With RPBE on r²SCAN geometries, we obtain for V on Nb's site in NbB2 (P6/mmm) a local magnetic moment on V of 0.31 Bohr magnetons.
With optB86b-vdW on r²SCAN geometries, we obtain for a vanadium dopant on an Al site in tetragonal AlN₂Ti (I4₁/amd) (atomically ordered alloy) a local magnetic moment on V of 0 Bohr magnetons.